Simulation summary

| formula | symmetry | functional | result |
|---|---|---|---|
| CuKSb2Se4 | Cmcm | r2SCAN+rVV10 | shear modulus 19 GPa; Young's modulus 49 GPa |
| Fe6SiP2 | P-62m | DFT (PBE) | energy of formation -0.39 eV/atom |
| Pt2RhCo2 | I4mm | r2SCAN meta-GGA | largest atomic moment 2.26 μB; magnetisation 1.02 T; size of the spin polarisation at Fermi level 47 %; lead of parallel spins over the best other order 13.7 meV per magnetic atom |
| IrSbP | P213 | r2SCAN meta-GGA | density 10.31 g/cm³; energy above competing phases 220 meV/atom; cohesive energy 4.77 eV/atom; states at Fermi level 0.50 per eV per atom |
| Rb4Ge9 | I4mm | r2SCAN meta-GGA | energy of formation -0.18 eV/atom |
| Al3Pd2Ca | P6/mmm | r2SCAN meta-GGA | mismatch between the filled Pd d states and copper's 0.77 eV |
| ThYTeBr5 | Pm | rev-vdW-DF2 | density 5.88 g/cm³; energy above competing phases 80 meV/atom |
| Mg6LaNa3As6 | R-3 | r2SCAN meta-GGA | volume 23.1 Å³/atom |